{"formula": "Bi₂Sn₃Te₆", "sg": "R3̄m", "xc": "HSE", "volume [Å³ per atom]": 33.8}